DFT results

Compound & Space group & Case & Method & Lowest zone-center optical phonon frequency (negative if imaginary) [cm^-1] \\
\hline
KCu2PO4 & I-42m & - & MACE-MPA-0 (machine-learned potential) & -81.93 \\
C$_{12}$H$_{12}$S$_{4}$ & P2$_{1}$/c & at a pressure of 2 GPa & r²SCAN+D3(BJ) & 27.09 \\